DFT results

bare copper(111), reaction HfCl4 → HfCl3* + Cl* at a full inhibitor layer of (dimethylamino)dimethyl(octyl)silane (bound by SiMe2(nOct)(NMe2) → SiC12H28N* + ½ H2; 1.3 per nm²), slab cell with a surface area of 1.48 nm² / rev-vdW-DF2//r²SCAN+rVV10 (remark: not checked against measurements; the inhibitors move aside, over an unknown barrier; the top may be a constrained point on the way into the layer) / transition-state energy relative to the separated reactants 0.35 eV / transition-state energy difference between the inhibited and uninhibited surfaces (inhibited − uninhibited, each at its best site) 0.98 eV
methyl-terminated amorphous SiO2 with residual OH (2.8 Si-CH3 and 1.4 OH per nm²), a model of SiOCH, reaction O-H* + Hf(NMe2)4 → O-Hf(NMe2)3* + HNMe2 (Hf(NMe2)4 = tetrakis(dimethylamido)hafnium) at a full inhibitor layer of butylphosphonic acid (bound by BuPO3H2 + OH* → PC4H10O3* + H2O; 0.7 per nm²), slab cell with a surface area of 1.45 nm² / optB88-vdW//r²SCAN+rVV10 (remark: not checked against measurements; one patch of a glass that a learned potential made; the slab may have a lower form; the top may be a constrained point on the way into the layer) / transition-state energy relative to the separated reactants -0.63 eV
amorphous Si3N4 with 4.3 NH2 and 4.3 NH per 100 Å² of surface, reaction N-[C4H8O]* + Hf(OtBu)4 → N-Hf(OtBu)3* + [C4H8O]OtBu* (Hf(OtBu)4 = tetrakis(tert-butoxo)hafnium) at a full inhibitor layer of butanal (bound by butanal → C4H8O*; 0.9 per nm²), slab cell with a surface area of 1.16 nm² / rev-vdW-DF2//r²SCAN+rVV10 (remark: not checked against measurements; a higher saddle may lie on the way; an unconfirmed saddle; its edge-sharing tetrahedra may be unusually reactive; one patch of a glass that a learned potential made; the slab has a lower form) / transition-state energy relative to the separated reactants 1.43 eV
bare ruthenium(0001), reaction Hf(MeCp)2Me(OMe) → C14H19HfO* + H* (by C-H scission; Hf(MeCp)2Me(OMe) = methoxo(methyl)bis(methylcyclopentadienyl)hafnium) at a full inhibitor layer of butanal (bound by butanal → C4H7O* + ½ H2; 3.8 per nm²), slab cell with a surface area of 1.57 nm² / optB88-vdW//r²SCAN+rVV10 (remark: not checked against measurements; the inhibitors move aside, over an unknown barrier) / transition-state energy relative to the separated reactants 0.78 eV / activation barrier from the adsorbed state 1.80 eV / transition-state energy difference between the inhibited and uninhibited surfaces (inhibited − uninhibited, each at its best site) 2.35 eV